DFT results

HSE06 predicts that an N atom (bonded to 1 Al at 1.89 Å and 3 Ga at 1.95 to 1.96 Å; 3.3 Å from the defect's centre; 4.1 Å into the Al0.25Ga0.75N from the interface at the N face (000-1) of GaN) at an N vacancy (charge 0; spin moment 1 μB; 4.1 Å into the Al0.25Ga0.75N from the interface at the N face (000-1) of GaN) in a stack of pseudomorphic Al0.25Ga0.75N/GaN(0001) (remark: one small model of the interface; the alloy is an ordered stand-in) has a q_IAO(N) in the ground state of -0.90 e.
HSE06 predicts that an N atom (bonded to 3 Si at 1.70 to 1.77 Å; 5.2 Å from the defect's centre; 4.0 Å into the amorphous Si3N4 from the interface at the metal face (0001) of Al0.25Ga0.75N) at an N vacancy (charge -1; 1.2 Å into the amorphous Si3N4 from the interface at the metal face (0001) of Al0.25Ga0.75N) in a stack of Si3N4 on the polar faces of Al0.25Ga0.75N (remark: one small model of the interface) has a q_IAO(N) in the ground state of -1.11 e.